NiFeHTeO$_{6}$ [P2$_{1}$, No. 4] by r2SCAN+U => enthalpy of formation -1.30 eV/atom